HSE06 hybrid DFT predicts that YAuO<sub>2</sub> in R-3m has an electron effective mass of 0.39 m_e.

r²SCAN+D3(BJ) predicts that a sheet of SnSSe in C2/m (2 layers) (remark: doubtful) has an electron effective mass of 0.35 m_e.

DFT (PBEsol) predicts that Mg<sub>2</sub>Cd<sub>2</sub>AsSe<sub>2</sub>I in P1 has an electron effective mass of 0.13 m_e.

rVV10 predicts that a sheet of SnTeS<sub>4</sub> in Pmn2<sub>1</sub> (layer count 1) has an electron effective mass of 0.46 m_e.

MS1 predicts that CaY<sub>2</sub>Se<sub>4</sub> in Imma has an electron effective mass of 0.42 m_e.

When SnO2 (P42/mnm) is measured, the electron mass is 0.3 m_e (density-of-states). r2SCAN meta-GGA gives rutile tin(IV) oxide an electron effective mass of 0.21 m_e.

HISS predicts that SrTiF6 in R-3m has an electron effective mass of 4.88 m_e.

r²SCAN+D3(BJ) predicts that a sheet of InSb5Se4Te5 in Cm (1 layer) (remark: doubtful) has an electron effective mass of 0.33 m_e.

r²SCAN+D3(BJ) predicts that AlGa3Te2SSe in Cm has an electron effective mass of 0.37 m_e.

DFT (PBEsol) gives Ti<sub>3</sub>Sn<sub>5</sub>O<sub>16</sub> in C2 an electron effective mass of 0.58 m_e.

OFR2 predicts that lead(II) chromate in I4<sub>1</sub>/a has an electron effective mass of 1.06 m_e.

r²SCAN+rVV10 predicts that FeOCl-type zirconium chloronitride (remark: doubtful) has an electron effective mass of 0.54 m_e.

DFT (PBEsol) predicts that magnesium ditantalate in C2/m (remark: doubtful) has an electron effective mass of 1.47 m_e.

DFT-LDA predicts that In<sub>2</sub>Ga<sub>2</sub>Te<sub>3</sub>S<sub>3</sub> in Cm (remark: doubtful: the gap is so narrow that the bands may be inverted) has an electron effective mass of 0.12 m_e.

HSE06 hybrid DFT gives Cs<sub>2</sub>SnCl<sub>4</sub>Br<sub>2</sub> in I4/mmm an electron effective mass of 0.56 m_e.

HSE06 hybrid DFT gives a sheet of BeTlSbCl<sub>6</sub> in P3 (layer count 1) an electron effective mass of 4.68 m_e.

r2SCAN meta-GGA gives SrScCuSeTe2 in Cmcm an electron effective mass of 0.54 m_e.

vdW-DF2 predicts that WMoS2Se2 in P2/m (remark: doubtful) has an electron effective mass of 0.70 m_e.

r2SCAN meta-GGA gives SrMo<sub>2</sub>S<sub>6</sub> in C2/m an electron effective mass of 0.48 m_e.

r2SCAN meta-GGA gives BaCaTi<sub>2</sub>O<sub>6</sub> in Pmm2 an electron effective mass of 0.76 m_e.

vdW-DF3-opt2 gives Pb<sub>4</sub>SnSTe<sub>4</sub> in Cm (remark: doubtful) an electron effective mass of 0.12 m_e.

HSE03 gives a sheet of Mg2NiBr6 in C2/m (1 layer) (remark: doubtful) an electron effective mass of 2.33 m_e.

r2SCAN meta-GGA gives strontium zincate in Cmcm an electron effective mass of 0.33 m_e.

HSE06 hybrid DFT predicts that Zn<sub>3</sub>AsPO<sub>8</sub> in P1 has an electron effective mass of 0.40 m_e.

mBJ gives Mg<sub>2</sub>NH in Fd-3m an electron effective mass of 0.52 m_e.

MS-B86bl predicts that NbPo<sub>2</sub>H in R3m has an electron effective mass of 0.39 m_e.

HSE06 hybrid DFT gives Be2Mg4TeSe2S3 in Cm an electron effective mass of 0.27 m_e.

r2SCAN meta-GGA gives Cd<sub>2</sub>Zn<sub>2</sub>Se<sub>3</sub>Te in R3m an electron effective mass of 0.11 m_e.

HSE06 hybrid DFT gives Sr<sub>6</sub>AsPSb<sub>2</sub> in Pmm2 an electron effective mass of 0.48 m_e.

r2SCAN meta-GGA gives Sr<sub>2</sub>Ba<sub>3</sub>CdPb<sub>2</sub>Te<sub>8</sub> in C2/m an electron effective mass of 0.18 m_e.

rVV10 gives a sheet of SrH<sub>2</sub>S<sub>2</sub> in P-3m1 (4L) an electron effective mass of 0.64 m_e.

r2SCAN meta-GGA gives Al<sub>3</sub>BNP<sub>3</sub> in Cm an electron effective mass of 0.23 m_e.